Simulation summary

Fe21Al2B6 [Fm-3m] was studied in DFT (r2SCAN), where its DOS at the Fermi level equals 0.60 per eV per atom. Within DFT (r2SCAN), Ag2Ga2Bi [I4/mmm] is found to have a DOS at the Fermi level of 0.39 per eV per atom.